HfNi$_{7}$As$_{2}$ (I4/mmm, No. 139), (100) surface, 3.7 Å film / DFT-r2SCAN / theoretical electronic band gap: 0.00 eV
rutile CrO2 (P42/mnm), (100) surface, 4.4 Å film / DFT-r2SCAN / theoretical electronic band gap: 0.00 eV
Ru$_{12}$AlGa$_{2}$ (I4/m, No. 87) / SCAN / theoretical electronic band gap: 0.00 eV
Pt$_{4}$Ni$_{4}$Ga (I4/mmm, No. 139) / DFT-HSE06 / theoretical electronic band gap: 0.00 eV
Ti$_{4}$Zn$_{2}$AlGa$_{5}$ (Cm, No. 8) / HSE12s / theoretical electronic band gap: 0.00 eV
Ag$_{4}$CuAl$_{3}$ (P2/m, No. 10), (110) surface, 7.4 Å film / DFT (LDA) / theoretical electronic band gap: 0.00 eV
SrCa$_{6}$ (R$\bar{3}$, No. 148) / DFT-HSE06 / theoretical electronic band gap: 0.00 eV
TiAl$_{8}$ (I4/mmm, No. 139), (100) surface, 8.6 Å film / WC / theoretical electronic band gap: 0.00 eV
ordered PbS$_{0.2}$Te$_{0.8}$ (R$\bar{3}$m, No. 166) / DFT-HSE06 / theoretical electronic band gap: 1.02 eV
BaO4 (C2/c), (100) surface, 4.9 Å film / HSE12s / theoretical electronic band gap: 0.83 eV
Sc$_{4}$SiSe$_{3}$ (I4/mmm, No. 139), (100) surface, 5.4 Å film / DFT-HSE06 / theoretical electronic band gap: 0.00 eV
CdHgTe2 (I-42d), (110) surface, 9.2 Å film / BLYP / theoretical electronic band gap: 1.13 eV
Np (P4/nmm, No. 129), (100) surface, 6.8 Å film / r²SCAN+SOC / theoretical electronic band gap: 0.00 eV [measured: bulk Np (β, P4/nmm): band gap 0 eV (metallic, no gap)]
Rh$_{2}$In$_{5}$ (C2/m, No. 12), (001) surface, 14.3 Å film / DFT-HSE06 / theoretical electronic band gap: 0.00 eV
Mg2Sc2Ir4B (I4/mmm), (101) surface, 4.7 Å film / DFT-r2SCAN / theoretical electronic band gap: 0.00 eV
Nb$_{3}$Ag$_{2}$ (I4/mmm, No. 139), (110) surface, 4.7 Å film / DFT-HSE06 / theoretical electronic band gap: 0.00 eV
Ir$_{2}$CoZn (P4mm, No. 99), (110) surface, 3.8 Å film / DFT-HSE06 / theoretical electronic band gap: 0.00 eV
SrAgCu, (11$\bar{2}$0) slab, about 11 Å thick, with Pd for the outermost Ag / DFT-PBEsol / theoretical electronic band gap: 0.00 eV
HfTaCN (P3m1, No. 156) / DFT-HSE06 / theoretical electronic band gap: 0.00 eV
HfPd2P2 (P-3m1), (11-20) surface, 7.8 Å film / DFT-HSE06 / theoretical electronic band gap: 0.00 eV
Zr2Mo3Si4 (P21/c), (010) surface, 10.1 Å film / DFT-HSE06 / theoretical electronic band gap: 0.00 eV
HfRuPdGa (I$\bar{4}$m2, No. 119) / r²SCAN+rVV10 / theoretical electronic band gap: 0.00 eV
RbCsAu$_{4}$As$_{2}$ (F222, No. 22) / revPBE0 / theoretical electronic band gap: 2.23 eV
CaRh$_{2}$GaGe (I4mm, No. 107) / WC / theoretical electronic band gap: 0.00 eV